CrTiF6 (space group P-1) by r2SCAN+U -> electron effective mass m* 2.30 m_e
Ni<sub>4</sub>DyP<sub>2</sub> (space group #136) by r2SCAN -> absorptive part of the interband relative permittivity at 3 eV 9.8, absorptive part of the interband relative permittivity at 5 eV 8.0
LiNaGeBr<sub>4</sub> (space group #74) by r2SCAN+rVV10 -> electron effective mass m* 0.57 m_e
monoclinic Cu<sub>2</sub>SiS<sub>3</sub> (space group #9) by r2SCAN -> EFG tensor eigenvalue V<sub>zz</sub> for Si -3.76 ×10²¹ V/m², silicon electric field gradient (EFG) asymmetry parameter 0.45
VRb<sub>3</sub>O<sub>3</sub>Se (space group #161) by r2SCAN+rVV10 -> closest V–O contact distance 1.69 angstrom, closest V–Se contact distance 2.39 angstrom, closest Rb–O contact distance 2.85 angstrom
Mg<sub>6</sub>SrSi<sub>2</sub> (space group #123) by r2SCAN -> N(E<sub>F</sub>) 0.31 per eV per atom
Sn<sub>2</sub>Sr<sub>5</sub>As<sub>6</sub> (space group #55) by r2SCAN with spin–orbit coupling -> valence-band spin splitting 0.00 meV, valence-band spin-splitting strength α<sub>v</sub> 0.00 eV Å, CB spin splitting 0.00 meV, spin-splitting strength α in the conduction band 0.00 eV Å
NiRb<sub>2</sub>Br<sub>5</sub> (space group #107) by r2SCAN+U+rVV10 -> ratio of bulk modulus to shear modulus 3.10, longitudinal sound velocity 2.47 km/s, S-wave velocity V<sub>S</sub> 1.17 km/s, average sound speed v<sub>avg</sub> 1.32 km/s, Debye characteristic temperature 123 K, minimum lattice thermal conductivity 0.26 W m-1 K-1
Ga<sub>4</sub>Ni<sub>3</sub> (space group #230) by r2SCAN -> B<sub>0</sub> 155 GPa
HfTi2Al5 (space group I4/mmm) by r2SCAN -> spectral extent of optical hyperbolicity 0.00 eV, interband ε<sub>2</sub> averaged over 800–2500 nm 29
C<sub>11</sub>H<sub>10</sub>F<sub>2</sub>O<sub>2</sub> (space group #2) by r2SCAN+rVV10 -> calculated minimum direct energy gap 2.68 eV
Pt<sub>2</sub>Sc<sub>3</sub>Si<sub>3</sub> (space group #63) by r2SCAN -> E<sub>f</sub> -1.16 eV per atom
Al<sub>4</sub>Pd<sub>2</sub>ScY (space group #38) by r2SCAN -> ρλ figure of merit along the worst transport axis 29.5 ×10⁻¹⁶ Ω m²
C<sub>4</sub>H<sub>6</sub>CuN<sub>8</sub> (space group #14) by r2SCAN+rVV10 -> closest N–H contact distance 1.02 angstrom, closest C–N contact distance 1.17 angstrom, closest Cu–N contact distance 1.98 angstrom
VScO<sub>3</sub> (space group #148) by r2SCAN+U -> ab-plane effective electron mass 2.5 m_e, electron effective mass along the c axis 2.1 m_e
NiMgSc<sub>4</sub> (space group #216) by r2SCAN -> total magnetic moment per atom 0.25 Bohr magnetons per atom
CoCu<sub>2</sub>Te<sub>3</sub> (space group #12) by r2SCAN -> total magnetic moment per atom 0.00 Bohr magnetons per atom
RhCoCa<sub>2</sub>N<sub>2</sub> (space group #47) by r2SCAN -> mean atoms-in-molecules (AIM) basin volume for Ca 12.6 Å3, mean atoms-in-molecules (AIM) basin volume for Co 18.1 Å3, mean atoms-in-molecules (AIM) basin volume for Rh 23.0 Å3, mean atoms-in-molecules (AIM) basin volume for N 13.5 Å3
SrPdRuO6 (space group P312) by r2SCAN -> volume scaling exponent of the magnetic moment 0.05, bulk modulus 90.4 GPa
CoSr<sub>2</sub>O<sub>2</sub>Cl<sub>2</sub> (space group #139) by HSE06 -> calculated minimum direct energy gap 4.22 eV
Zn<sub>5</sub>Au<sub>2</sub>Ba<sub>5</sub> (space group #12) by r2SCAN -> absorptive part of the interband relative permittivity at 3 eV 4.1, absorptive part of the interband relative permittivity at 5 eV 3.3
Mo<sub>2</sub>W<sub>5</sub>Ta (space group #55) by r2SCAN -> closest W–Mo contact distance 2.73 angstrom, distance between nearest tungsten atoms 2.73 angstrom, closest Ta–Mo contact distance 2.76 angstrom
CrFe5 (space group Cmmm) by r2SCAN -> Cr 3d contribution to N(E<sub>F</sub>) in states per eV per Cr atom 0.87, Fe 3d contribution to N(E<sub>F</sub>) in states per eV per Fe atom 0.39
PdNi<sub>3</sub>TiHf<sub>2</sub>As<sub>4</sub> (space group #6) by r2SCAN -> ρλ figure of merit along the worst transport axis 294 ×10⁻¹⁶ Ω m²